Computed values

Within a mean-field microkinetic model on r²SCAN+rVV10//rev-vdW-DF2 (worse than guessing on published processes), thermal ALD of Ru on Ru(0001) using Ru(TMM)(p-cymene) followed by H₂ (doses: 10 Pa for 2 s then 100 Pa for 10 s, with 5 s purges, cymene: p-cymene, tmm: trimethylenemethane) (remark: this model missed its lab check; the model has no sink for the precursor's carbon, so any that stays limits growth; self-limited growth) is found to have a net number of Ru atoms deposited per unit area per cycle at 400 °C of 1.0 atoms/nm².